PBEsol predicts that Be4Se3O (P-43m) (+1% uniaxial strain along [110]) (remark: without LO-TO splitting) has an ω_max(Γ) of 645 1/cm.
HSE06 predicts that orthorhombic Ca₂RhNiZn (Imm2, no. 44) (under 9 GPa pressure) has a frequency of the lowest Γ-point optical mode (negative values denote imaginary frequencies) of 121.0 1/cm.